Computed values

When antimony substituting for germanium (Sb_Ge) in BeHgGeSe4 (I-4) (1 in every 5 substituted) is calculated with PET-OMat-S (machine-learned potential), the substitution energy is 0.9 eV.
We ran HSE on cadmium substituting for scandium (Cd_Sc) in ScIn2AlN4 (Amm2) (1 in every 4 substituted) and found that its substitution energy is 6.5 eV.
When calcium substituting for potassium (Ca_K) in KAg2AlF6 (R-3) (1 in every 4 substituted) is calculated with optB88-vdW (remark: doubtful: it includes the strain energy of another functional's geometry), the substitution energy is -2.0 eV.
When titanium substituting for cadmium (Ti_Cd) in α-CdP2 (1 in every 8 substituted) is calculated with HSE, the substitution energy is -0.3 eV.
We ran PET-OMat-S (machine-learned potential) on iron substituting for platinum (Fe_Pt) (11-fold site) in Pt2Si (P31m) (1 in every 18 substituted) and found that its substitution energy is 0.8 eV.
We ran LAK on manganese substituting for chromium (Mn_Cr) in MoCr4Pt (F-43m) (1 in every 16 substituted) (remark: doubtful: it includes the strain energy of another functional's geometry) and found that its substitution energy is 0.1 eV.
When S substituting for O (site 2 of 3) in EuAl3B4O12 (R32) (1 in 24) is calculated with GGA-PBEsol, the substitution energy is 5.0 eV.
When iron substituting for vanadium (Fe_V) in V3Co (Pm-3n) (1 in every 24 substituted) is calculated with MACE-MPA-0 (machine-learned potential), the substitution energy is 0.1 eV.
When platinum substituting for iridium (Pt_Ir) in UIrSi3 (I4mm) (1 in every 5 substituted) is calculated with r²SCAN (remark: doubtful), the substitution energy is 0.2 eV.
We ran MS1 on indium substituting for tin (In_Sn) (site 2 of 3) in Pd5Sn7 (I4mm) (1 in every 21 substituted) (remark: doubtful: it includes the strain energy of another functional's geometry) and found that its substitution energy is -0.2 eV.
When bismuth substituting for cadmium (Bi_Cd) in Mg2CdZnS4 (I-42m) (1 in every 4 substituted) is calculated with PET-OMat-S+D3(BJ) (machine-learned potential), the substitution energy is 2.1 eV.
When Al substituting for B in Mg2B (P-3m1) (1 in 18) is calculated with GGA-PBEsol, the substitution energy is 2.6 eV.
We ran N12 on antimony substituting for iron (Sb_Fe) in FeB (Cmcm) (1 in every 12 substituted) (remark: doubtful: it includes the strain energy of another functional's geometry) and found that its substitution energy is 4.9 eV.
When sulfur substituting for selenium (S_Se) in Zn2OSe (I-42d) (1 in every 8 substituted) is calculated with MS1 (remark: doubtful: it includes the strain energy of another functional's geometry), the substitution energy is -0.3 eV.
When silver substituting for germanium (Ag_Ge) in hexagonal Mn3Ge (P63/mmc) (1 in every 6 substituted) is calculated with GGA-PBEsol, the substitution energy is 2.5 eV.
We ran MACE-MPA-0 (machine-learned potential) on strontium substituting for barium (Sr_Ba) in Ba2Pd3AuIn4 (C222) (1 in every 6 substituted) and found that its substitution energy is 0.0 eV.
When Ta substituting for Al (6-fold site) in Pt2Al3 (P-3m1) (1 in 18) is calculated with HSE, the substitution energy is 2.4 eV.
When carbon substituting for arsenic (C_As) (site 2 of 2) in In4P2AsSb (Cm) (1 in every 6 substituted) is calculated with GGA-PBEsol, the substitution energy is 2.8 eV.
When vanadium substituting for tungsten in hexagonal WC (1 in every 18 substituted) is calculated with LDA (remark: doubtful: it includes the strain energy of another functional's geometry), the substitution energy is 0.2 eV.
When lead substituting for tin (Pb_Sn) (next to 1 Ge and 3 Sn) in Sn5Ge2Si5 (Pm) (1 in every 10 substituted) is calculated with optB88-vdW (remark: doubtful: it includes the strain energy of another functional's geometry), the substitution energy is 0.5 eV.
We ran PET-OMat-S (machine-learned potential) on Hf substituting for Nb (next to 1 As and 5 P) in Nb2AsP (Pc) (1 in 16) and found that its substitution energy is -0.5 eV.
We ran MACE-MPA-0+D3(BJ) (machine-learned potential) on tin substituting for gallium (Sn_Ga) in In2Ga2P3As (Fmm2) (1 in every 8 substituted) and found that its substitution energy is 0.9 eV.
We ran SevenNet-l3i5 (machine-learned potential) on Sn substituting for Mg in MgSc3Au2 (Pmc21) (1 in 4) and found that its substitution energy is -0.5 eV.
When gold substituting for platinum (Au_Pt) (site 7 of 7) in Pt7NiSi8 (Pm) (1 in every 14 substituted) is calculated with GGA-PBEsol, the substitution energy is 1.8 eV.
When bromine substituting for boron (Br_B) in CuAl2-type Cr2B (1 in every 8 substituted) is calculated with SG4 (remark: doubtful: it includes the strain energy of another functional's geometry), the substitution energy is 5.6 eV.
When nickel substituting for copper (Ni_Cu) in Rh3CuAl4 (Pmmm) (1 in every 4 substituted) is calculated with optPBE-vdW (remark: doubtful: it includes the strain energy of another functional's geometry), the substitution energy is -0.8 eV.
When cadmium substituting for zinc (Cd_Zn) (site 6 of 8) in ordered ZnS0.625Te0.375 (P3m1) (1 in every 32 substituted) is calculated with optB88-vdW (remark: doubtful: it includes the strain energy of another functional's geometry), the substitution energy is 0.2 eV.
When indium substituting for molybdenum (In_Mo) (next to 6 Se) in NbMo3Se4Te4 (P3m1) (1 in every 9 substituted) is calculated with r2SCAN+rVV10, the substitution energy is 2.8 eV.
We ran BEEF-vdW on phosphorus substituting for arsenic (P_As) in SrPdCuAsSb (Cmme) (1 in every 6 substituted) (remark: doubtful: it includes the strain energy of another functional's geometry) and found that its substitution energy is 0.1 eV.
When barium substituting for potassium (Ba_K) in KH3O2 (P21/c) (1 in every 8 substituted) is calculated with PET-OMat-S (machine-learned potential), the substitution energy is -1.3 eV.
When nitrogen substituting for oxygen (N_O) (next to 2 Te) in CaTeO4 (Pbcn) (1 in every 32 substituted) is calculated with GGA-PBEsol, the substitution energy is 4.6 eV.
When yttrium substituting for strontium (Y_Sr) in SrV2O6 (C2/m) (1 in every 6 substituted) is calculated with r²SCAN, the substitution energy is -1.3 eV.